{"formula": "tin dioxide (101) (P4₂/mnm)/calcium orthostannate (010) (Pbam), coincidence cell 3", "xc": "r2SCAN+rVV10", "work of separation [J/m²]": 1.48, "shortest distance across [Å]": 2.05, "interface dipole [eV]": 2.36}